First-principles data

1. Sr4MgNb3O12 (No. 229): r²SCAN density of states at the Fermi energy 0.27 per eV per atom
2. V2PtGe (P4/mmm): r²SCAN density of states at the Fermi energy 0.48 per eV per atom
3. Zr4SnC2S (No. 187): r²SCAN density of states at the Fermi energy 0.38 per eV per atom
4. Ba2Pt6InAs (No. 166): r²SCAN density of states at the Fermi energy 0.48 per eV per atom
5. LaSc2NiRh2Sn3 (No. 38): r²SCAN density of states at the Fermi energy 0.45 per eV per atom
6. La4Cu3Sb8 (No. 121): r2SCAN+rVV10 density of states at the Fermi energy 0.34 per eV per atom
7. LaIrGa (No. 189): r²SCAN density of states at the Fermi energy 0.87 per eV per atom
8. Zr5Mn4Pd (No. 123): r²SCAN density of states at the Fermi energy 0.70 per eV per atom
9. Y3CuS2 (No. 71): r²SCAN density of states at the Fermi energy 0.70 per eV per atom
10. Hf4Fe3Ru (P4/mmm): r²SCAN density of states at the Fermi energy 0.23 per eV per atom
11. NbNiGa (P63/mmc): r²SCAN density of states at the Fermi energy 0.81 per eV per atom
12. Nb2Ru5SiB2 (No. 127): r²SCAN density of states at the Fermi energy 0.33 per eV per atom